formula	space group	system	theory	DOS near E_F (about ±0.4 eV) [states/eV per atom]
Pd12AuSn3	P4/mmm	neutral Pd vacancy (site 2 of 5), 32-atom cell	r2SCAN	0.666